{"compound": "TbTaO4", "space_group": "C2/c", "system": "(010) surface, 5.5 Å film", "method": "HSE12", "largest spin moment on one atom [μB]": 5.888}
{"compound": "AgMnSe2", "space_group": "R3m", "method": "HSE12s", "remark": "not the ground state", "largest spin moment on one atom [μB]": 4.328}
{"compound": "CaTi2O4-type magnesium aluminate", "system": "O-site C (CO) (next to 3 Al), 6.25% C-doped", "method": "PBEsol", "remark": "doubtful: two programs disagree under PBEsol", "largest spin moment on one atom [μB]": 0.989}
{"compound": "FeCoNi2", "space_group": "No. 164", "system": "(11-20) surface plane, 6.2 Å thin film", "method": "HSE06", "largest spin moment on one atom [μB]": 3.463}
{"compound": "Fr3MnO4", "space_group": "No. 44", "method": "r²SCAN", "largest spin moment on one atom [μB]": 1.560}
{"compound": "TiMnO4", "space_group": "No. 13", "system": "(001) surface plane, 4.9 Å thin film", "method": "r²SCAN", "remark": "not the ground state", "largest spin moment on one atom [μB]": 2.523}
{"compound": "MgZrTa2O8", "space_group": "P2", "system": "N substituting for O (site 2 of 4), 1 in 16", "method": "PBEsol", "remark": "doubtful: differences from other cells or methods may come from unequal k-meshes, smearings or other settings", "largest spin moment on one atom [μB]": 0.591}
{"compound": "Sc5Co4Sn", "space_group": "No. 123", "system": "(110) surface plane, 4.3 Å thin film", "method": "r²SCAN", "remark": "doubtful", "largest spin moment on one atom [μB]": 1.545}
{"compound": "MgVO3", "space_group": "No. 63", "method": "MS1", "largest spin moment on one atom [μB]": 1.020}
{"compound": "Ga2AlBP4", "space_group": "No. 156", "system": "neutral Ga vacancy defect (VGa) (site 1 of 2), calculated in a cell of 32 atoms", "method": "WC", "largest spin moment on one atom [μB]": 0.251}
{"compound": "Zn3Ta2O8", "space_group": "No. 15", "system": "Zn-site Sc (ScZn) (site 2 of 2), substitution level 1/6", "method": "r²SCAN", "remark": "doubtful: the result may have an error that comes from the set-up or the analysis", "largest spin moment on one atom [μB]": 0.237}
{"compound": "MnSnSe4", "space_group": "No. 12", "system": "nanosheet, layer number N = 1", "method": "r²SCAN+rVV10", "largest spin moment on one atom [μB]": 3.392}
{"compound": "monoclinic wolframite-type copper tungstate", "space_group": "No. 13", "system": "(010) surface plane, 11.0 Å thin film", "method": "HSEsol", "remark": "not the ground state", "largest spin moment on one atom [μB]": 0.804}
{"compound": "TiMnRhGe", "system": "(110)-oriented slab, ≈13-Å-thick layer", "method": "r²SCAN", "largest spin moment on one atom [μB]": 4.243}
{"compound": "gadolinium pyrosilicate", "space_group": "No. 14", "system": "(010) surface plane, 16.5 Å thin film", "method": "HISS", "largest spin moment on one atom [μB]": 6.926}
{"compound": "TiMnRh2", "space_group": "No. 123", "system": "(110) surface plane, 4.3 Å thin film", "method": "r²SCAN", "largest spin moment on one atom [μB]": 4.063}
{"compound": "TiMnCoGe", "space_group": "No. 216", "system": "(110) surface plane, 8.1 Å thin film", "method": "r²SCAN", "remark": "doubtful", "largest spin moment on one atom [μB]": 3.604}
{"compound": "MnSb4Se7", "space_group": "No. 12", "method": "LDA", "remark": "not the ground state", "largest spin moment on one atom [μB]": 4.637}
{"compound": "Cd8AlZn15S24", "space_group": "No. 156", "method": "BEEF-vdW", "remark": "doubtful: the moment doesn't fit the electron count, so bands are partly filled on this k-mesh", "largest spin moment on one atom [μB]": 0.015}
{"compound": "InNiF6", "space_group": "No. 148", "method": "LDA", "largest spin moment on one atom [μB]": 0.755}
{"compound": "CaIrO3-type magnesium metasilicate", "system": "Si-site Nb (NbSi), substitution level 1/12", "method": "PBEsol", "remark": "doubtful: two programs disagree under PBEsol", "largest spin moment on one atom [μB]": 0.473}
{"compound": "ordered Ca2NCl0.5I0.5", "space_group": "No. 166", "system": "neutral I vacancy defect (VI), calculated in a cell of 32 atoms", "method": "HSE06", "remark": "doubtful", "largest spin moment on one atom [μB]": 0.010}
{"compound": "Ta2O5", "space_group": "Cmmm", "system": "Ru substituting for Ta, 1 in 8", "method": "r²SCAN+rVV10", "remark": "doubtful: differences from other cells or methods may come from unequal k-meshes, smearings or other settings", "largest spin moment on one atom [μB]": 1.629}
{"compound": "Cs2RbMnO4", "space_group": "No. 44", "system": "(100) surface plane, 9.4 Å thin film", "method": "r²SCAN+rVV10", "largest spin moment on one atom [μB]": 1.541}
{"compound": "BaHAt", "space_group": "No. 129", "system": "neutral Ba self-interstitial (Ba(i)), calculated in a cell of 24 atoms", "method": "r²SCAN", "remark": "doubtful", "largest spin moment on one atom [μB]": 0.363}
{"compound": "Ba2UZnO6", "space_group": "No. 225", "system": "U-site vanadium, substitution level 1/4", "method": "GAM", "largest spin moment on one atom [μB]": 0.044}
{"compound": "SrRuP2O8", "space_group": "No. 12", "method": "LDA", "largest spin moment on one atom [μB]": 1.313}
{"compound": "CaGa4O7", "space_group": "No. 15", "system": "Ga-site Ru (RuGa) (site 2 of 2), substitution level 1/16", "method": "r²SCAN+rVV10", "remark": "doubtful: differences from other cells or methods may come from unequal k-meshes, smearings or other settings", "largest spin moment on one atom [μB]": 0.600}
{"compound": "delafossite copper gallium oxide", "system": "Cu-site Zr (ZrCu), 7.69% Zr-doped", "method": "PBEsol", "remark": "doubtful: differences from other cells or methods may come from unequal k-meshes, smearings or other settings", "largest spin moment on one atom [μB]": 0.274}
{"compound": "calcium tungstate", "space_group": "No. 15", "system": "Ca-site Lu (LuCa), substitution level 1/4", "method": "r²SCAN", "remark": "doubtful: differences from other cells or methods may come from unequal k-meshes, smearings or other settings", "largest spin moment on one atom [μB]": 0.395}
{"compound": "VRu2Si", "space_group": "No. 123", "method": "r²SCAN+rVV10", "largest spin moment on one atom [μB]": 1.068}
{"compound": "melilite-type Ba2CuGe2O7", "method": "PBEsol+U", "largest spin moment on one atom [μB]": 0.691}